DFT results

formula & symmetry & system & functional & N(E) within ~0.2 eV of E$_{F}$ [states/eV per atom] & spin polarization near the Fermi level [%] & largest local magnetic moment (spin contribution) [μ_B] \\
\hline
monoclinic Fe$_{3}$CoMn$_{2}$ & C2/m, monoclinic & +0.8% (001) biaxial strain & HSE06 & 0.385 & -47.14 & 3.564 \\